{"formula": "baddeleyite-type hafnia", "case": "point defect Sn_Hf, charge state q = 0", "xc": "HSE06", "distance from Sn to O (the 7th nearest O) [Å]": 2.37, "stretching force constant between Sn and O (the 7th nearest O) [eV/Å²]": -1.8}
{"formula": "alpha-Ga2O3", "sg": "R-3c", "case": "Sn on Ga's site, charge +1", "xc": "r²SCAN", "distance from Sn to O (the 3 nearest O) [Å]": 2.01, "stretching force constant between Sn and O (the 3 nearest O) [eV/Å²]": 12.4, "distance from Sn to O (the 4th to 6th nearest O) [Å]": 2.10, "stretching force constant between Sn and O (the 4th to 6th nearest O) [eV/Å²]": 6.6}
{"formula": "rutile tin dioxide", "xc": "PBEsol", "distance from Sn to O (the 6 nearest O) [Å]": 2.07, "stretching force constant between Sn and O (the 6 nearest O) [eV/Å²]": 7.3}
{"formula": "periclase (magnesium oxide)", "case": "point defect Sn_Mg, in the q = +2 charge state", "xc": "PBEsol", "distance from Sn to O (the 6 nearest O) [Å]": 2.07, "stretching force constant between Sn and O (the 6 nearest O) [eV/Å²]": 7.9}